DFT results

Formula; Space group; Case; Functional; Remark; Result
AlSbO3; R3m, #160; -; PBE0; -; theoretical energy band gap 4.95 eV
MgHg3S2Te2; Amm2; -; HSE06; -; theoretical min. direct gap 0.532 eV
YScAg2S4; Cmm2, #35; -; HSE12s; -; theoretical energy band gap 2.02 eV
TaTiSi; P-62m, #189; in the unit cell of ZrTiSi; BLYP; -; density of states within about 0.2 eV of the Fermi energy 0.976 states/eV per atom
Cs2Rb2Li2BiSb; Pm; -; PBEsol; -; E_f -0.45 eV per atom
Rb2ZnSnTe4; I-42m, #121; -; PBEsol; -; volume per atom 33.9 Å^3/atom
ZrTeHBr; R3m, #160; -; rVV10; -; E_f -1.06 eV per atom
La6InAgZn4; I4/mmm, #139; -1.2% strain applied along the [001] axis; r2SCAN; -; mean transverse normal strain 0.473 %
PtAl4Sn; P4/mmm, #123; -; r2SCAN+rVV10; -; density of states within about 0.2 eV of the Fermi energy 0.238 states/eV per atom
RbBrF6; R-3m, #166; ε_biax = +3% in the (10-10) plane; WC; -; lowest zone-centre optic mode frequency (negative when imaginary) -50.58 1/cm
B2 CoAl; Pm-3m; +2.4% shear strain between [110] and [001]; TM; -; "density of states within about 0.2 eV of the Fermi energy 0.424 states/eV per atom; Fermi velocity averaged over the Fermi surface 3.061 10⁵ m/s; energy difference ΔE with respect to the unstrained lattice 3.224 meV atom⁻¹; shear stress τ 3.928 GPa"
ZnAl2GeN4; Pm, #6; in the unit cell of ZnAl2SnN4; QSGW; -; theoretical energy band gap 3.56 eV
Cd6ZnS2Se5; R3m; -; HSE06; -; conduction-band effective mass 0.13 mₑ
Ba3Ti2O7; Fmm2, #42; -; r2SCAN; without LO-TO splitting; maximum zone-center phonon frequency (no LO-TO splitting) 616 1/cm
ordered Sn0.6Si0.4; R-3m, #166; -; r2SCAN; without LO-TO splitting; maximum zone-center phonon frequency (no LO-TO splitting) 442 1/cm
ScAlN2; R3m; +2% biaxial strain in the (0001) plane; PBEsol; -; "lowest zone-centre optic mode frequency (negative when imaginary) 172.9 1/cm; average κ_L at 300 K 60.98 W/(m K); phonon thermal conductivity κ_ph in the plane normal to c at 300 K 69.06 W/(m K); κ_L,c(300 K) 44.82 W/(m K); average κ_L at 300 K (isotopically pure) 61.02 W/(m K)"
LiNbO3-type ZnGeO3; R3c; -; BEEF-vdW; -; highest zone-center phonon frequency of the computed cell 674.6 1/cm
Zr3Mg; Pmmm, #47; in the unit cell of Zr3Zn; r2SCAN-L; doubtful; Fermi velocity averaged over the Fermi surface 2.859 10⁵ m/s
ScHf3O2S2; P3m1, #156; -; r2SCAN; -; E_f -1.97 eV per atom
CsBa2O6At; R-3, #148; -; HSE06; -; K_0 43 GPa
La3AuS6; P-1; -1.2% biaxial strain in the (001) plane; r2SCAN; -; lowest zone-centre optic mode frequency (negative when imaginary) 34.86 1/cm
TiSiO4; I-4, #82; +2% (001) biaxial strain, out-of-plane dimension fixed; PBEsol; -; "average nearest-neighbor distance 1.676 angstrom; distance from oxygen to the closest atom in its first coordination shell 1.647 angstrom; largest O–ligand distance in the first coordination shell 1.823 angstrom"
ordered Mo0.5W0.5Se1.5Te0.5; P3m1, #156; -; r2SCAN+D3(BJ); -; theoretical energy band gap 0.89 eV
ordered MgSn0.5Ge0.5As2; I-4, #82; -; PBEsol; -; volume per atom 26.0 Å^3/atom